We ran r²SCAN with a full core hole on the O atom (of those within 4 Å) whose 1s level changes most at an O vacancy (charge 0) in a-In-Ga-O (cation ratio In:Ga = 1:1) (remark: such values missed their lab check; a learned potential made the glass; some sites may ionize in a larger cell; some sites aren't minima in HSE06; some sites include a lasting rearrangement of the glass) and found that its normalized first moment of the O K-edge XAS over 528–548 eV (1 eV broadening, energy axis aligned to the experimental ZnO peak, highest of 32 sites) is 539.24 eV, its 1σ of the O K-edge XANES centroid (N = 32 sites) is 0.30 eV, its 5-site mean of the normalised first moment M_1/M_0 of the O K-edge XAS for absorbers bonded to 3 Ga (528–548 eV integration window, 1 eV broadening, calibrated against the measured ZnO peak) is 538.56 eV, its center of gravity of the O K-edge absorption between 528 and 548 eV, averaged over the 11 sites with 2 In and 1 Ga nearest neighbors (1 eV broadening, calibrated against the experimental ZnO peak) is 538.42 eV, its center of gravity of the O K-edge absorption between 528 and 548 eV, averaged over the 3 sites with 2 In and 2 Ga nearest neighbors (1 eV broadening, calibrated against the experimental ZnO peak) is 538.40 eV and its 3-site mean of the normalised first moment M_1/M_0 of the O K-edge XAS for absorbers bonded to 3 In (528–548 eV integration window, 1 eV broadening, calibrated against the measured ZnO peak) is 538.52 eV.